[DFT-r2SCAN] CeCo2Ni3 in P6/mmm, no. 191, spin-paired calculation: E_f = -0.04 eV atom⁻¹
[DFT-PBEsol] Li4SnS4 in P42/nmc: crystal density = 2.50 g/cc [lab value: Li4SnS4 (orthorhombic, Pnma): density 2.6 g/cm³ (100 K, X-ray density)]
[r2SCAN+rVV10] Na3AsS3 in R3c, no. 161: magnetic moment per atom = 0.00 μB per atom
[DFT-HSE06] Rb7Br9 in P2/m, no. 10: theoretical band-gap energy = 3.07 eV